At the r2SCAN+D3(BJ) level, Hf2TaWS4Se4 (#12) shows a mean distance from the W site to its 6 nearest neighbours of 2.491 Å.

At the r2SCAN level, HfZr2WN4 (P2/m) shows a mean distance from the W site to its 6 nearest neighbours of 2.241 Å.